DFT results

MS2 gives MgHf2O5 (space group Cmcm) (remark: doubtful: it includes the strain energy of another functional's geometry) a formation energy per atom of -3.5 eV per atom. DFT-HSE06 gives monoclinic ordered Ti0.75Zr0.25Ru (space group C2/m) (remark: doubtful: it includes the strain energy of another functional's geometry) a formation energy per atom of -0.9 eV per atom.